Simulation summary

When a nanosheet of molybdenum ditelluride (MoTe$_2$) (bilayer, 180° twist, Te on top of Mo) is calculated with DFT-LDA, the EA is 4.12 eV.
We ran HSEsol on a nanosheet of InScSTe$_2$ (remark: doubtful) and found that its EA is 4.61 eV.
When a nanosheet of InGaSSe (bilayer, parallel stacking, Se over Ga) is calculated with HSE06@PBE (remark: doubtful), the EA is 4.43 eV.
We ran WC on a nanosheet of molybdenum disulphide (MoS$_2$) (double layer, 180° relative rotation, S facing a hollow of the other layer) and found that its EA is 4.22 eV.
We ran PBE+D3(BJ) on a nanosheet of gallium(II) sulfide (GaS) and found that its EA is 3.77 eV.
When a nanosheet of WSeTe (double layer, 180° relative rotation, Se facing a hollow of the other layer) is calculated with HSE06@PBE (remark: doubtful), the EA is 2.88 eV.
When a nanosheet of hafnium diselenide (HfSe$_2$) (double layer, 180° relative rotation, Se facing a hollow of the other layer) is calculated with PBE+D3(BJ), the EA is 5.54 eV.
When a sheet of VPO3 (two layers, parallel, O over a deeper O) is calculated with DFT-LDA (remark: doubtful: the cells may be in different spin or electronic states, so their differences needn't come from the stated change), the EA is 4.84 eV.
We ran HSEsol on a nanosheet of stannic oxide (SnO$_2$) (bilayer, parallel stacking, O over O) and found that its EA is 5.73 eV.
When a nanosheet of GeSb$_2$Se$_4$ is calculated with rev-vdW-DF2 (remark: doubtful), the EA is 4.98 eV.
We ran r2SCAN+rVV10 on a nanosheet of InGaSeTe (bilayer, parallel stacking, Se over Ga) (remark: doubtful) and found that its EA is 3.59 eV.
When a nanosheet of MoSSe (bilayer, parallel stacking, Se above a hollow site) is calculated with PBE+D3(BJ) (remark: doubtful), the EA is 4.84 eV.
We ran DFT (PBE) on a nanosheet of tungsten diselenide (WSe$_2$) and found that its EA is 3.34 eV.
When a sheet of NiBr2 (two layers, parallel, Br over Ni) is calculated with DFT-LDA, the EA is 5.56 eV.
We ran optB88-vdW on a sheet of WS2 and found that its EA is 4.04 eV.
When a sheet of ScSbSe2Te (two layers, turned 180°, Te over Se) is calculated with DFT-LDA (remark: doubtful), the EA is 4.21 eV.
When a nanosheet of BiSbSTe$_2$ (180°-twisted bilayer, Te-on-Te stacking) is calculated with PBE+D3(BJ) (remark: doubtful), the EA is 5.41 eV.
When a sheet of MgCl2 (two layers, turned 180°, Cl over Cl) is calculated with PBE+D4, the EA is 2.27 eV.
When a nanosheet of WSSe (bilayer, parallel stacking, Se over W) is calculated with HSE06 hybrid DFT (remark: doubtful), the EA is 4.53 eV.
We ran DFT-LDA on a nanosheet of BiSbSe$_2$Te (bilayer, parallel stacking, Se over Bi) and found that its EA is 4.82 eV.
We ran DFT-LDA on a sheet of ZrSeTe (two layers, parallel, Te over Se) (remark: doubtful) and found that its EA is 5.49 eV.
We ran rev-vdW-DF2 on a nanosheet of SnSSe (bilayer, 180° twist, Se on top of S) (remark: doubtful) and found that its EA is 5.95 eV.
When a sheet of SnS2 (two layers, parallel, S over S) is calculated with HSEsol, the EA is 5.13 eV.
We ran SCAN on a nanosheet of tungsten telluride (WTe$_2$) (bilayer, 180° twist, Te on top of W) and found that its EA is 3.64 eV.
We ran DFT-LDA on a nanosheet of molybdenum diselenide (MoSe$_2$) and found that its EA is 3.94 eV.
When a nanosheet of Sb$_2$SeTe$_2$ is calculated with r2SCAN+D3(BJ) (remark: doubtful), the EA is 4.58 eV.
We ran HSEsol on a nanosheet of indium(III) sulfide (In$_2$S$_3$) (bilayer, parallel stacking, S over S) and found that its EA is 5.76 eV.
We ran PBE+D3(BJ) on a nanosheet of lead(II) iodide (PbI$_2$) (bilayer, 0° twist, I over deeper-lying I) and found that its EA is 3.81 eV.
When a nanosheet of zirconium(IV) sulfide (ZrS$_2$) (bilayer, 180° twist, S on top of Zr) is calculated with r2SCAN+rVV10, the EA is 5.38 eV.
When a nanosheet of MoSeTe is calculated with DFT-LDA (remark: doubtful), the EA is 4.39 eV.
We ran DFT-LDA on a nanosheet of bismuth(III) sulfide (Bi$_2$S$_3$) and found that its EA is 5.60 eV.
When a nanosheet of BiSbSeTe$_2$ is calculated with PBE+D3 (remark: doubtful), the EA is 4.33 eV.